Calculated properties

r²SCAN+D4 predicts that NbTeBr₃ [P2/c] has an enthalpy of formation of -0.9 eV per atom.